Calculated properties

SCAN predicts that an ultrathin sheet of ordered GaSe0.75S0.25 has an E_vac − E_CBM of 3.6 eV.

PBE predicts that an ultrathin sheet of Ga6S2Se3Te (remark: doubtful) has an E_vac − E_CBM of 3.8 eV.

PBEsol predicts that an ultrathin sheet of Br6SnZn (same cell size and shape as ZnGeBr6) has an E_vac − E_CBM of 4.9 eV.

HSE03 gives an ultrathin sheet of BiInSe4Sn (remark: doubtful) an E_vac − E_CBM of 5.0 eV.